Simulation summary

Q: What does PBEsol give for a (10-10) film of Zr6Ga2Al (about 13 Å thick (on the ordered crystal's own axes))?
A: The DOS within ~0.2 eV of EF is 1.437 states/eV per atom.

Task: estimate the optB86b-vdW result for V4Mo5 [I4/mmm] (remark: doubtful: it includes the strain energy of another functional's geometry).
Answer: E_f -0.12 eV per atom

Task: estimate the PBEsol+DMFT result for a (11-20) slab of TaNb2VN4 [P-6m2] (film 5.8 angstroms in thickness).
Answer: calculated VBM–CBM gap 0.00 eV

Task: estimate the MACE-MPA-0 (machine-learned potential) result for copper on the zinc site (Cu_Zn) in Hg3ZnS2Se2 [Cmm2] (1/4 substitution).
Answer: substitution energy E_sub 1.07 eV

Task: estimate the HISS result for silver on the copper site (Ag_Cu) in HfCu2 [P6/mmm] (1/24 substitution).
Answer: DOS within ~0.4 eV of EF 0.385 states/eV per atom

Task: estimate the HSE06 result for YZr2Ga [Cmcm].
Answer: calculated VBM–CBM gap 0.00 eV

Task: estimate the PBEsol result for neutral interstitial potassium (K_i) in K2CdSnS4 [C2] (32-atom cell, chemical potentials of the pure elements).
Answer: defect formation energy 0.05 eV

Q: What does PBEsol+DMFT give for a (110) slab of Zr3Mn2Zn [P4/mmm] (film 6.8 angstroms in thickness)?
A: The calculated VBM–CBM gap is 0.00 eV.

Task: estimate the PBEsol result for a (110) slab of Ti2Pd3 [Cmcm] (film 4.4 angstroms in thickness).
Answer: DOS within ~0.2 eV of EF 1.105 states/eV per atom

Task: estimate the r2SCAN result for a neutral missing zinc atom (v_Zn) in Zn3Ga2Se6 [R3] (44-site supercell).
Answer: calculated widest DOS gap near the Fermi level EF 0.977 eV and calculated electronic gap between occupied and empty levels 0.977 eV

Q: What does PBEsol give for a (110) slab of ε-Ti2N (film 10.4 angstroms in thickness)?
A: The DOS within ~0.2 eV of EF is 0.814 states/eV per atom.

Task: estimate the LDA result for gallium on the silicon site (Ga_Si) (site 1 of 2) in Ti2SiMoC4 [P3m1] (1/6 substitution) (remark: doubtful: it includes the strain energy of another functional's geometry).
Answer: substitution energy E_sub 0.80 eV